Computed values

## m-ZrO2, aluminum at the zirconium position paired with nitrogen at the oxygen position (Al_Zr–N_O), charge -1, spin 1/2, on the O site with 3 Zr at a mean 2.09 Å, about C1 symmetry, nucleus: Zr with 6 O at 2.04 to 2.29 Å and 1 N at 2.20 Å, 2.2 Å from the atom with the most spin
PBEsol on HSE06 geometries results
remark: this charge is never the stable one; the isotropic part lacks core polarization
⁹¹Zr dipolar hyperfine term T (A∥ = a_iso + 2T): -1.17 MHz